Simulation summary

DFT-PBEsol predicts that Mg4N2HF (space group Imma) (remark: doubtful: the cell and its end members may not have kept one structure) has an energy of mixing from Mg2NF and Mg2NH in the Fd-3m structure of 4.487 meV/atom. optB88-vdW predicts that Mg8N4HF3 (space group R-3m) (remark: doubtful: it includes the strain energy of another functional's geometry) has an energy of mixing from Mg2NF and Mg2NH in the Fd-3m structure of 2.234 meV/atom.